First-principles data

transition-state theory on PBE0-D3(BJ) on r2SCAN+rVV10 geometries run on amorphous phase of CaMgSi2O6, one H2 molecule (remark: not checked against measurements; a learned potential made the glass; uncertain by an order of magnitude or more; a real film may be far more permeable; in some cells a lower path may be missing, or one of the path's saddles is unconfirmed, so the barrier may be too low) finished: log10 permeability in mol/(m s Pa) at 25 °C (dilute-gas limit, median of 5 cells) = -30.1, log10 permeability in mol/(m s Pa) at 200 °C (dilute-gas limit, median of 5 cells) = -24.1, log10 permeability in mol/(m s Pa) at 400 °C (dilute-gas limit, median of 5 cells) = -21.0, log10 permeability in mol/(m s Pa) at 900 °C (dilute-gas limit, median of 5 cells) = -17.9
PBEsol on r2SCAN geometries run on Ti in P63/mmc, dissolved Ru (remark: the same calculation in r2SCAN missed its lab check on differences between solutes; this route is in doubt) finished: Q_vac (equilibrium, from the most stable site) = 2.65 eV